Simulation summary

titanium disilicide (Fddd), substitutional tantalum impurity at the titanium site (TaTi)
functional: r2SCAN
remark: not checked against measurements
Ta impurity formation energy, referenced to bulk Ta and bulk Ti: 0.10 eV